Computed values

With N12, we obtain for monoclinic Fe$_8$Al$_2$Si(100) surface in C2/m, monoclinic (15.0 Å film) (remark: doubtful: it includes the strain energy of another functional's geometry) a surface energy σ of 2.84 J/m².

With BLYP, we obtain for rhombohedral SrIrRh$_2$Ga$_4$(10$\bar{1}$0) surface in R$\bar{3}$m, rhombohedral (6.1 Å film) (remark: doubtful: it includes the strain energy of another functional's geometry) a surface energy σ of 0.94 J/m².

With r2SCAN+D3(BJ)-ATM+SOC, we obtain for the (110) surface of TaPtCuZn in F-43m (8.7 Å film) (remark: doubtful: it includes the strain energy of another functional's geometry) a surface energy σ of 2.27 J/m².

With GGA-PBEsol, we obtain for tetragonal Nb$_8$Au(110) surface in I4/mmm, tetragonal (20.5 Å film) a surface energy σ of 2.74 J/m².

With HSE03, we obtain for rhombohedral ZrTa$_2$WC$_4$(11$\bar{2}$0) surface in R3m, rhombohedral (7.9 Å film) (remark: doubtful: it includes the strain energy of another functional's geometry) a surface energy σ of 3.25 J/m².

Calculations on the (100) surface of TiCuGeSi in P4/nmm (3.6 Å film) with DFT-LDA (remark: doubtful: it includes the strain energy of another functional's geometry) yield a surface energy σ of 1.74 J/m².

With MACE-MPA-0 (machine-learned potential), we obtain for a (010) slab of orthorhombic cadmium telluride (CdTe) in Pbca, orthorhombic (4.6 Å film) a surface energy σ of 0.10 J/m².

Calculations on the (001) surface of CoPt5Ni6 in Immm (11.2 Å film) with PET-OMat-S (machine-learned potential) yield a surface energy σ of 2.03 J/m².

Calculations on the (11-20) surface of InAlAsSb in R3m (6.5 Å film) with HSE yield a surface energy σ of 0.54 J/m².

Calculations on orthorhombic CaMg$_5$Pt$_6$(010) surface in Cmmm, orthorhombic (6.4 Å film) with PET-MAD-S 1.6 (machine-learned potential) yield a surface energy σ of 1.49 J/m².

Calculations on tetragonal Ir$_2$Pt(100) surface in I4/mmm, tetragonal (5.5 Å film) with PET-MAD-S 1.6 (machine-learned potential) yield a surface energy σ of 2.63 J/m².

With HSE, we obtain for orthorhombic Pb$_4$Se$_3$Te(100) surface in Imm2, orthorhombic (6.2 Å film) (remark: doubtful: it includes the strain energy of another functional's geometry) a surface energy σ of 0.10 J/m².

Calculations on hexagonal MgLaZn(10$\bar{1}$0) surface in P$\bar{6}$2m, hexagonal (19.1 Å film) with MACE-MPA-0 (machine-learned potential) yield a surface energy σ of 0.89 J/m².

With DFT-LDA, we obtain for tetragonal ScPd$_2$Cu(100) surface in I4/mmm, tetragonal (6.0 Å film) (remark: doubtful: it includes the strain energy of another functional's geometry) a surface energy σ of 2.10 J/m².

With GGA-PBEsol, we obtain for trigonal SrLaPt$_2$P$_2$(11$\bar{2}$0) surface in P$\bar{3}$m1, trigonal (4.1 Å film) a surface energy σ of 1.22 J/m².

With HSE, we obtain for orthorhombic BaPt$_3$As(100) surface in Cmcm, orthorhombic (12.7 Å film) (remark: doubtful: it includes the strain energy of another functional's geometry) a surface energy σ of 0.82 J/m².